At the r2SCAN+U level, cubic LaCu₃Co₄O₁₂ (Im3̄) shows a highest polar LO phonon frequency of 688 1/cm. According to r2SCAN and r2SCAN+rVV10, γ-silver iodide has a highest polar LO phonon frequency of 120 1/cm. Measurements on AgI (β, wurtzite, P63mc) find a zone-centre LO phonon of 124 cm⁻¹ (single crystal, E1). At the DFT-r2SCAN level, orthorhombic Sn(AsO₄)F (Pnma) shows a highest polar LO phonon frequency of 984 1/cm. At the DFT-r2SCAN level, triclinic CaBi₆O₄(PO₄)₄ (P1̄) shows a highest polar LO phonon frequency of 1119 1/cm. According to r2SCAN+U and HSE06, monoclinic AgFeF₅ (C2/c) has a highest polar LO phonon frequency of 667 1/cm. At the DFT-r2SCAN level, tetragonal Mg₁₄CdZnO₁₆ (P4/mmm) shows a highest polar LO phonon frequency of 709 1/cm. At the DFT-r2SCAN level, Ag2BeGeS4 (I-4) shows a highest polar LO phonon frequency of 542 1/cm. According to DFT-r2SCAN, BaGaTaO5 (C2/c) has a highest polar LO phonon frequency of 775 1/cm.